Computed values

- Ni3Cu (P-6m2, #187), (10-11) surface, a half-occupied layer of Ni termination above Cu: r2SCAN workfunction 4.71 eV
- La6Ir2O (P2_1/c, #14), (010) surface, La termination above La and Ir: r2SCAN workfunction 2.66 eV
- BaFe2IrO6(O2) (P-1), (001) surface, ending in half a plane of Ba over O: r2SCAN workfunction 3.42 eV
- MnFeCo6 (Amm2, #38), (100) surface, FeCo3 termination above MnCo3: r2SCAN workfunction 4.85 eV
- La2MgZn4Ga3 (P-4m2), (100) surface, ending in LaMgZn2Ga over LaZn2Ga2: r2SCAN workfunction 3.80 eV
- L10 CoPt (P4/mmm, #123), (100) surface, Pt termination above Co: r2SCAN workfunction 4.64 eV
- W3MnB4 (Pmm2), (001) surface, ending in B over W, W, B, B and Mn: r2SCAN workfunction 4.55 eV
- Sc2Cu2Zn3 (C2/m, #12), (20-1) surface, a half-occupied layer of Sc termination above Sc: r2SCAN workfunction 2.92 eV